Simulation summary

crystal	symmetry	functional	bulk modulus B [GPa]
cubic Ca2Tm6CP6	Fm-3m	r2SCAN	77
rhombohedral Mg2TiO3	R-3m	r2SCAN	194
Li4MoO5	P-1	r2SCAN	87
monoclinic LaBi3Ge3Se3S9	Cc	r2SCAN	29